Calculated properties

O3 W1 in P21/c, Er on the W site, chemical potentials referenced to the elemental phases by r2SCAN with HSE06 band edges (remark: the guest's 4f shell is frozen; not checked against measurements) → formation energy with Fermi level in mid gap 2.26 eV, most stable charge with Fermi level in mid gap -3 e
2H-MoTe2 in P63/mmc, interstitial Na, chemical potentials referenced to the elemental phases by r2SCAN+rVV10 with HSE06 band edges (remark: a lower state may be missing; not checked against measurements) → formation energy with Fermi level in mid gap -0.14 eV, most stable charge with Fermi level in mid gap 1 e
Ge4 S3 Se1 in P-1, Be on the Ge site, ordered alloy phase, 2i site with 3 S in the first coordination shell, ⟨d⟩ = 2.44 Å, atoms exchanged with pure-element reservoirs by HSE06 (remark: a lower state may be missing; not checked against measurements) → formation energy with Fermi level in mid gap -1.00 eV, most stable charge with Fermi level in mid gap 0.00 e, formation energy with Fermi level at valence band top (charge 0) -1.00 eV
Al7 B1 N8 in Cm, interstitial Co, chemically ordered alloy, elemental reservoirs (Δμi = 0 for all species) by rev-vdW-DF2 with HSE06 band edges (remark: a lower state may be missing; not checked against measurements) → formation energy with Fermi level in mid gap 3.21 eV, most stable charge with Fermi level in mid gap 0.00 e
S3 Se1 Zn4 in P-43m, O on the S site, chemically ordered alloy, elemental reservoirs (Δμi = 0 for all species) by r2SCAN with HSE06 band edges (remark: not checked against measurements) → formation energy with Fermi level in mid gap -0.50 eV, most stable charge with Fermi level in mid gap 0.00 e
C1 N4 Si2 in Aea2, Fe on the C site, chemical potentials referenced to the elemental phases by HSE06 (remark: a hybrid suits this metal reservoir poorly; not checked against measurements) → formation energy with Fermi level in mid gap 4.02 eV, most stable charge with Fermi level in mid gap 0.00 e, formation energy with Fermi level at valence band top (charge +1) 2.91 eV, formation energy with Fermi level at valence band top (charge 0) 4.02 eV, formation energy with Fermi level at valence band top (charge -1) 6.92 eV, formation energy with Fermi level at valence band top (charge -3) 15.78 eV
Al3 As4 In1 in P-43m, interstitial N, chemically ordered alloy, elemental reservoirs (Δμi = 0 for all species) by HSE06 (remark: a lower state may be missing; not checked against measurements) → formation energy with Fermi level in mid gap 2.14 eV, most stable charge with Fermi level in mid gap -1 e, formation energy with Fermi level at valence band top (charge +1) 1.94 eV, formation energy with Fermi level at valence band top (charge 0) 2.22 eV, formation energy with Fermi level at valence band top (charge -1) 3.22 eV, formation energy with Fermi level at valence band top (charge -3) 6.77 eV
trigonal YOF, Ca on the Y site, chemical potentials referenced to the elemental phases by rev-vdW-DF2 with HSE06 band edges (remark: not checked against measurements) → formation energy with Fermi level in mid gap 1.83 eV, most stable charge with Fermi level in mid gap -1 e
zircon-type ZrSiO4, Sr on the Si site, chemical potentials referenced to the elemental phases by rev-vdW-DF2 with HSE06 band edges (remark: not converged with the cell's size; not checked against measurements) → formation energy with Fermi level in mid gap 6.44 eV, most stable charge with Fermi level in mid gap -2 e
Al1 Ga3 P4 in P-43m, Ca on the Ga site, chemically ordered alloy, elemental reservoirs (Δμi = 0 for all species) by rev-vdW-DF2 with HSE06 band edges (remark: not converged with the cell's size; not checked against measurements) → formation energy with Fermi level in mid gap 0.59 eV, most stable charge with Fermi level in mid gap -1 e
Cd1 Te1, Sb on the Te site, chemical potentials referenced to the elemental phases by HSE06 (remark: not checked against measurements) → formation energy with Fermi level in mid gap 1.62 eV, most stable charge with Fermi level in mid gap -1 e, formation energy with Fermi level at valence band top (charge 0) 1.99 eV, formation energy with Fermi level at valence band top (charge -1) 2.41 eV
Al2 As1 Sb1 in P-4m2, Ge on the Al site, chemically ordered alloy, elemental reservoirs (Δμi = 0 for all species) by r2SCAN+rVV10 with HSE06 band edges (remark: not checked against measurements) → formation energy with Fermi level in mid gap 1.15 eV, most stable charge with Fermi level in mid gap 1 e
Al8 As7 Sb1 in F-43m, H on the Sb site, chemically ordered alloy, elemental reservoirs (Δμi = 0 for all species) by HSE06 (remark: not checked against measurements) → formation energy with Fermi level in mid gap 2.73 eV, most stable charge with Fermi level in mid gap 0.00 e, formation energy with Fermi level at valence band top (charge +2) 1.46 eV, formation energy with Fermi level at valence band top (charge 0) 2.73 eV, formation energy with Fermi level at valence band top (charge -2) 6.00 eV
Al3 In1 P4 in P-43m, interstitial Mo, chemically ordered alloy, elemental reservoirs (Δμi = 0 for all species) by HSE06 (remark: a lower state may be missing; a hybrid suits this metal reservoir poorly; not checked against measurements) → formation energy with Fermi level in mid gap 2.96 eV, most stable charge with Fermi level in mid gap 1 e, formation energy with Fermi level at valence band top (charge +3) 1.08 eV, formation energy with Fermi level at valence band top (charge +2) 1.13 eV, formation energy with Fermi level at valence band top (charge +1) 1.76 eV, formation energy with Fermi level at valence band top (charge 0) 3.03 eV
Hf1 O4 Zr1 in P-1, Be on the Hf site, chemically ordered alloy, elemental reservoirs (Δμi = 0 for all species) by HSE06 (remark: a hybrid suits this metal reservoir poorly; not checked against measurements) → formation energy with Fermi level in mid gap 5.84 eV, most stable charge with Fermi level in mid gap -2 e, formation energy with Fermi level at valence band top (charge -2) 11.29 eV
zinc-blende ZnS in F-43m, Mg on the Zn site, chemical potentials referenced to the elemental phases by rev-vdW-DF2 with HSE06 band edges (remark: not checked against measurements) → formation energy with Fermi level in mid gap -1.18 eV, most stable charge with Fermi level in mid gap 0.00 e